1. interstitial O near the interfaces of the Si(001)/SiO₂/Hf₀.₅Zr₀.₅O₂ stack, 0.3 Å into the amorphous Hf0.5Zr0.5O2 from interface 2, the first interface of SiO2 with Hf0.5Zr0.5O2, bonded to 1 Hf + 1 O + 1 Zr at charge 0, bonded to 1 Si + 1 Zr at charge -2: HSE (remark: one site in one model; the defect moves or rebonds away from this site) net spin polarization N↑ − N↓ in charge state -2 0.00 Bohr magnetons, shortest bond length of the O atom, to Si, charge state -2 1.597 angstrom, IAO atomic charge of O for the defect in charge state -2 -0.90 e
2. near-interfacial oxygen vacancy in the HfSiO₄/Si(001) system, depth 7.4 Å in the amorphous HfSiO₄ from interface 2, the bottom (001) face of Si against HfSiO₄, site with 1 Hf + 1 Si neighbours: HSE (remark: one site in one model) net spin polarization N↑ − N↓ in charge state +1 1 Bohr magnetons, d_min(Si-Hf) across the vacancy, q = +1 4.54 angstrom, largest atomic Hirshfeld spin population, on Si, charge state +1 0.66 Bohr magnetons
3. one F atom on free-standing monolayer 1H-WSe2 with one Se vacancy in the upper face, where it lands from below: RPBE-D3(0) on r2SCAN+rVV10 geometries total spin moment Ms 1 Bohr magnetons
4. C_O-F complex near the a-HfO₂/a-InGaZnO₄ interface, z = 0.9 Å into amorphous InGaZnO₄, with z = 0 at interface 1: HSE (remark: one site in one model) net spin polarization N↑ − N↓ in charge state 0 1 Bohr magnetons, largest atomic Hirshfeld spin population, on C, charge state 0 0.46 Bohr magnetons
5. Zn vacancy with added H near the interface of amorphous Al2O3 on ZnO(11-20), ZnO side of interface 1, d = 2.3 Å: HSE (remark: one site in one model; the defect moves or rebonds away from this site) net spin polarization N↑ − N↓ in charge state +3 0.00 Bohr magnetons, shortest bond length of the H atom, to O, charge state +3 0.975 angstrom, IAO atomic charge of H for the defect in charge state +3 0.38 e
6. interstitial H near the interface of Al2O3 on As-terminated GaAs(001), 2.4 Å into the GaAs from interface 2, the lower As-terminated (001) face of GaAs against Al2O3, bonded to 1 As at charge +1, bonded to 1 Ga at charge -1: HSE (remark: one site in one model; its depth differs with its charge) net spin polarization N↑ − N↓ in charge state +1 0.00 Bohr magnetons, shortest bond length of the H atom, to As, charge state +1 1.517 angstrom, IAO atomic charge of H for the defect in charge state +1 0.03 e
7. Ga vacancy with added 2 H near the interface of Si3N4 on the polar faces of Al0.25Ga0.75N, cation-polar (0001) Al₀.₂₅Ga₀.₇₅N/Si₃N₄ interface #1, site 3.2 Å into Al₀.₂₅Ga₀.₇₅N: HSE (remark: one site in one model) net spin polarization N↑ − N↓ in charge state 0 1 Bohr magnetons, largest atomic Hirshfeld spin population, on N, charge state 0 0.75 Bohr magnetons
8. vacant N site near the boundary between non-crystalline Al₂O₃ and non-crystalline Si₃N₄, layer: amorphous Si₃N₄, distance from interface 2: 3.1 Å, bonded atoms: 3 Si: HSE (remark: one site in one model; the carrier is trapped on other atoms nearby) net spin polarization N↑ − N↓ in charge state +2 1 Bohr magnetons, shortest Si···Si separation across the vacancy, charge state +2 2.45 angstrom, largest atomic Hirshfeld spin population, on N, charge state +2 0.59 Bohr magnetons
9. V_O–H pair near the orthorhombic Hf₀.₅Zr₀.₅O₂(100)/amorphous Al₂O₃ heterointerface, z = 0.0 Å into amorphous Al₂O₃, with z = 0 at interface 1: HSE (remark: one site in one model; the passivant doesn't stay bonded at the defect; its depth differs with its charge) net spin polarization N↑ − N↓ in charge state +3 0.00 Bohr magnetons, shortest bond length of the H atom, to O, charge state +3 0.985 angstrom, IAO atomic charge of H for the defect in charge state +3 0.38 e
10. a Ga vacancy near the interface of pseudomorphic Al0.25Ga0.75N on GaN(0001), 4.2 Å into the GaN from interface 2, the N face, (000-1), of GaN against Al0.25Ga0.75N, at a site bonded to 4 N: HSE (remark: one site in one model) net spin polarization N↑ − N↓ in charge state -2 1 Bohr magnetons, shortest N···N separation across the vacancy, charge state -2 3.47 angstrom, largest atomic Hirshfeld spin population, on N, charge state -2 0.74 Bohr magnetons
11. Hf-site Zn near the a-HfO₂/a-InGaZn₄O₇ interface, layer: amorphous HfO₂, distance from interface 2: 1.0 Å, bonded atoms: 7 O: HSE (remark: one site in one model) net spin polarization N↑ − N↓ in charge state 0 0.00 Bohr magnetons, shortest bond length of the Zn atom, to O, charge state 0 1.989 angstrom, IAO atomic charge of Zn for the defect in charge state 0 1.52 e
12. an O vacancy near the interface of SiO2 on Si(001) (model 3), 4.2 Å into the amorphous SiO2 from interface 1, at a site bonded to 2 Si: HSE (remark: one site in one model) net spin polarization N↑ − N↓ in charge state +2 0.00 Bohr magnetons, shortest Si···Si separation across the vacancy, charge state +2 4.29 angstrom
13. near-interface oxygen interstitial in SiO₂/4H-SiC(112̄0), depth of 0.8 Å in amorphous SiO₂ from interface 1, 2 Si neighbor(s) in charge state +1, 2 Si neighbor(s) in charge state -2: HSE (remark: one site in one model; its rebonding leaves an atom further out short of a bond; the defect moves or rebonds away from this site; its depth differs with its charge) net spin polarization N↑ − N↓ in charge state -2 0.00 Bohr magnetons, shortest bond length of the O atom, to Si, charge state -2 1.580 angstrom, IAO atomic charge of O for the defect in charge state -2 -0.93 e
14. H_i near the a-SiO₂/1L-MoS₂ interface, 7.7 Å deep in the amorphous SiO₂ measured from interface #2, number of bonds: 1 to O for charge +1 e, 1 to Si for charge -1 e: HSE06+D3(BJ) (remark: one site in one model) net spin polarization N↑ − N↓ in charge state +1 0.00 Bohr magnetons, shortest bond length of the H atom, to O, charge state +1 1.056 angstrom, IAO atomic charge of H for the defect in charge state +1 0.40 e
15. an N vacancy near the interface of Si3N4 on GaN(1-100), 6.3 Å into the GaN from interface 2, at a site bonded to 4 Ga: HSE (remark: one site in one model) net spin polarization N↑ − N↓ in charge state 0 1 Bohr magnetons, shortest Ga···Ga separation across the vacancy, charge state 0 2.91 angstrom, largest atomic Hirshfeld spin population, on Ga, charge state 0 0.16 Bohr magnetons
16. Si vacancy near the Si₂N₂O/Si(001) interface, 0.9 Å into the Si from interface 2, at a site bonded to 1 N + 1 O + 2 Si: HSE (remark: one site in one model) net spin polarization N↑ − N↓ in charge state -2 0.00 Bohr magnetons, d_min(O-Si) across the vacancy, q = -2 1.69 angstrom
17. O vacancy near the interface of amorphous HfO₂ on one-layer WS₂, layer: amorphous HfO₂, distance from interface 2: 6.1 Å, bonded atoms: 3 Hf: HSE06+D3(BJ) (remark: one site in one model) net spin polarization N↑ − N↓ in charge state 0 0.00 Bohr magnetons, shortest Hf···Hf separation across the vacancy, charge state 0 3.32 angstrom
18. interstitial H near the interface of HfO2 on GaN(0001), 1.0 Å into the amorphous HfO2 from interface 1, the Ga face, (0001), of GaN against HfO2, bonded to 1 O at charge +1, bonded to 2 Hf at charge -1: HSE (remark: one site in one model) net spin polarization N↑ − N↓ in charge state -1 0.00 Bohr magnetons, shortest bond length of the H atom, to Hf, charge state -1 1.890 angstrom, IAO atomic charge of H for the defect in charge state -1 -0.24 e
19. atomic carbon (one atom) on free-standing pristine ML 1H-MoS₂, atom at the site where it lands: rev-vdW-DF2 on r2SCAN+rVV10 geometries total spin moment Ms 2 Bohr magnetons
20. near-interface O vacancy in HfO₂/GaAs(110), 4.2 Å into the amorphous HfO₂ from interface 1, the upper (110) face of GaAs against HfO₂, at a site bonded to 4 hafnium atoms: HSE (remark: one site in one model) net spin polarization N↑ − N↓ in charge state -1 1 Bohr magnetons, shortest Hf···Hf separation across the vacancy, charge state -1 3.20 angstrom, largest atomic Hirshfeld spin population, on Hf, charge state -1 0.30 Bohr magnetons
21. C_O-H complex near the a-SiO₂/a-InGaZnO₄ interface, z = 2.2 Å into amorphous InGaZnO₄, with z = 0 at interface 2: HSE (remark: one site in one model; the passivant doesn't stay bonded at the defect) net spin polarization N↑ − N↓ in charge state +7 0.00 Bohr magnetons
22. vacant O site near the boundary between non-crystalline Y₂O₃ and non-crystalline SiO₂, layer: amorphous SiO₂, distance from interface 1: 5.6 Å, bonded atoms: 2 Si: HSE (remark: one site in one model) net spin polarization N↑ − N↓ in charge state +1 1 Bohr magnetons, shortest Si···Si separation across the vacancy, charge state +1 3.76 angstrom, largest atomic Hirshfeld spin population, on Si, charge state +1 0.67 Bohr magnetons
23. interstitial O near SiO₂ on polar GaN faces, 5.1 Å into the GaN from interface 2, the N face, (000-1), of GaN against SiO2, bonded to 4 Ga at charge +2, bonded to 3 Ga at charge -2: HSE (remark: one site in one model) net spin polarization N↑ − N↓ in charge state -1 1 Bohr magnetons, shortest bond length of the O atom, to Ga, charge state -1 1.791 angstrom, IAO atomic charge of O for the defect in charge state -1 -0.71 e, largest atomic Hirshfeld spin population, on N, charge state -1 0.58 Bohr magnetons
24. single N adatom on a freestanding 1T-PtS₂ monolayer: HSE (remark: the same atoms are lower as another defect; the spin is unsure; such sites, shapes and spins missed their lab check) overall spin moment when the charge is +1 0.0 Bohr magnetons
25. interstitial Ge atom in a-SiC:H with 42% H, 0 charge state, average over supercells: r²SCAN (remark: the glass is a bond-switching model) initial-state total magnetic moment for migration 0.0 Bohr magnetons, NN distance of Ge (initial state, IS, of the migration path) 1.67 angstrom, elastic strain energy of the glass network at the start of migration 6.20 eV
26. V_O–F pair near the orthorhombic Hf₀.₅Zr₀.₅O₂(100)/amorphous SiO₂ heterointerface, z = 1.9 Å into amorphous SiO₂, with z = 0 at interface 1: HSE (remark: one site in one model) net spin polarization N↑ − N↓ in charge state -1 0.00 Bohr magnetons, shortest bond length of the F atom, to Si, charge state -1 1.796 angstrom, IAO atomic charge of F for the defect in charge state -1 -0.54 e
27. interstitial H near the Al₂O₃/InP(001) interface, the InP being In-terminated, 4.4 Å into the amorphous Al2O3 from interface 1, the upper cation-terminated (001) face of InP against Al2O3, bonded to 1 O at charge +1, bonded to 2 Al at charge -1: HSE (remark: one site in one model) net spin polarization N↑ − N↓ in charge state 0 1 Bohr magnetons, IAO atomic charge of H for the defect in charge state 0 0.05 e, largest atomic Hirshfeld spin population, on H, charge state 0 0.75 Bohr magnetons
28. one H atom on free-standing monolayer 1H-WSe2 with two Se vacancies, one in each face and as close as they can be, where it lands: rev-vdW-DF2 on r2SCAN+rVV10 geometries total spin moment Ms 1 Bohr magnetons
29. As on Ga's site near the interface of Al2O3 on In0.5Ga0.5As(110), 9.1 Å into the In0.5Ga0.5As from interface 2, the lower (110) face of In0.5Ga0.5As against Al2O3, at a site bonded to 4 As: HSE (remark: one site in one model) net spin polarization N↑ − N↓ in charge state +1 1 Bohr magnetons, nearest-neighbor distance of the As atom, to As, charge state +1 2.516 angstrom, IAO atomic charge of As for the defect in charge state +1 0.25 e, largest atomic Hirshfeld spin population, on As, charge state +1 0.18 Bohr magnetons
30. O vacancy with added 2 H near the interface of SiO2 on Si0.75Ge0.25(110) strained to Si, z = 0.3 Å into amorphous SiO₂, with z = 0 at interface 1: HSE (remark: one site in one model; the passivant doesn't stay bonded at the defect) net spin polarization N↑ − N↓ in charge state +2 0.00 Bohr magnetons
31. interstitial O near the interface of amorphous Al2O3 on monolayer MoS2, 0.2 Å into the monolayer MoS2 from interface 1, bonded to 1 S at charge 0, bonded to 1 Al + 1 S at charge -2: HSE06+D3(BJ) (remark: one site in one model) net spin polarization N↑ − N↓ in charge state -2 0.00 Bohr magnetons, shortest bond length of the O atom, to S, charge state -2 1.535 angstrom, IAO atomic charge of O for the defect in charge state -2 -0.83 e
32. near-interfacial V_O (F added) in Si₄O₅N₂/Si(001), z = 4.7 Å into amorphous Si₄O₅N₂, with z = 0 at interface 1: HSE (remark: one site in one model; its depth differs with its charge) net spin polarization N↑ − N↓ in charge state 0 1 Bohr magnetons, shortest bond length of the F atom, to Si, charge state 0 1.581 angstrom, IAO atomic charge of F for the defect in charge state 0 -0.54 e, largest atomic Hirshfeld spin population, on Si, charge state 0 0.67 Bohr magnetons